Computed values

With r²SCAN+rVV10, we obtain for Ge incorporated on the Al sublattice in aluminum vanadate [F-43m, #216] (1 of 8 replaced) a substitutional energy of 5.31 eV.

Calculations on a CaLaO4(010) slab [Cm, #8] (thickness t = 6.0 Å) with DFT-PBEsol yield an E_surf of 0.79 J m-2.